First-principles data

- wurtzite aluminium nitride [P63mc, #186], germanium-hydrogen pair (Ge_Al–H_i), charge +1, spin 1/2, about Cs symmetry, nucleus: Al with 4 N at 1.88 to 1.90 Å, 3.96 Å from the atom with the most spin: DD-PBE0 on HSE06 geometries (remark: this charge is never the stable one) e²qQ/h of ²⁷Al 1.92 MHz, site spin magnetisation (Voronoi-cell integration) 0.012 electrons
- alpha-aluminium oxide, gallium-oxygen pair (Ga_Al–O_i), charge +1, spin 1/2, about C1 symmetry, nucleus: Al with 6 O at 1.80 to 2.03 Å, 2.77 Å from the atom with the most spin: HSE e²qQ/h of ²⁷Al 4.74 MHz, quadrupole asymmetry parameter 0.64, site spin magnetisation (Voronoi-cell integration) 0.001 electrons